{"formula": "second intermediate in the aqueous oxidation of the Ge-Ge bond of Ge(OH)3-GeH3 (a cluster model of germanium) by peracetic acid with HF", "case": "3 further explicit waters, etchant at 1 mol/L, its parts already together, multistep oxidation; at this point: adduct", "xc": "B3LYP-D4/C-PCM", "germanium–germanium separation along the bond to the leaving group [Å]": 2.437, "Ge–F distance to the incoming group [Å]": 1.789, "angle between the newly formed bond and the leaving-group bond [degrees]": 121}
{"formula": "α-In₂Se₃-type AlInS₂Se monolayer, atomic planes S/Al/Se/In/S from bottom to top", "case": "the polar form is the one with its fourfold metal below, in a form with sixfold metals and the middle anion off-centre, on its own relaxed lattice", "xc": "PBEsol", "remark": "not checked against measurements", "energy difference ΔE with respect to the polar phase [meV per 5-atom cell]": -111.25}